{"compound": "bare Si0.5Ge0.5(100), with buckled dimers (p(2×2)) versus amorphous SiO2 with 4.1 OH per nm²", "system": "initial uptake of Ge2H6 with no inhibitor, precursor partial pressure 10 Pa", "method": "transition-state theory on HSE06-D3(BJ)//r2SCAN+rVV10 (no better than guessing on published processes)", "remark": "r2SCAN+rVV10 missed its lab check on sticking probabilities; first steps on ideal surfaces, not a film's selectivity; one patch of a glass that a learned potential made; the slab has a lower form; this approach missed its lab check on selectivity; uptake on bare SiGe may be too low", "log10 of the uptake rate on bare SiGe over that on SiO2 (400 °C)": 12.4}